First-principles data

SiO2 on Si0.75Ge0.25(001) pseudomorphic to Si, Si vacancy (charge -1; spin moment 1 μB; 4.8 Å into the Si0.75Ge0.25 from the interface; nearest its centre are Si at 1.8 Å, Ge at 2.0 Å and Si at 2.0 Å) in a stack by PBEsol on HSE06 geometries (remark: atoms' shifts narrowly missed their lab check; one small model of the interface; the alloy is an ordered stand-in) => Ge 2p ΔBE due to the defect (initial state, single atom, r = 3.7 Å from the defect centre) -0.43 eV, initial-state Si 2p core-level shift (CLS) in binding energy due to the defect for a single atom at 3.7 Å from its centre (lower in value of 2 inequivalent sites there) -0.38 eV, initial-state Si 2p core-electron binding energy shift (ΔCEBE) induced by the defect on one atom lying 3.7 Å from its centre, the higher in value of 2 classes at that radius -0.28 eV, average initial-state Si 2p BE shift due to the defect for 2 atoms 3.8 Å from its center -0.33 eV, Ge 2p ΔBE due to the defect (initial state, single atom, r = 3.8 Å from the defect centre) -0.23 eV, initial-state Ge 2p core-level shift (CLS) in binding energy due to the defect for a single atom at 3.9 Å from its centre (lower in value of 2 inequivalent sites there) -0.42 eV